First-principles data

Crystal  Case  Functional  Remark  Reaction barrier from the adsorbed state [eV]  Energy of the transition state with respect to the separated reactants [eV]
amorphous HfO2 film surface with an areal OH density of 6.7/nm²  reaction acetone → C3H5O* + H* (as an enolate), supercell area of 1.19 nm²  ωB97M-V//r²SCAN+rVV10  r2SCAN+rVV10 missed its lab check on barriers; one patch of a glass that a learned potential made  1.04  -0.07